Calculated properties

compound, symmetry, method, formation energy [eV per atom]
CsP2N3F2, P4_332, HSEsol, -1.5